Crystal  Symmetry  Case  Theory  Nearest-neighbour Si–Se distance, charge state +4 [Å]  Nearest-neighbour Si–Se distance, charge state +2 [Å]  Nearest-neighbour Si–Se distance, charge state 0 [Å]
arsenic(III) selenide  No. 12  interstitial Si atom (Si<sub>i</sub>)  DFT-HSE06  2.26  2.21  2.25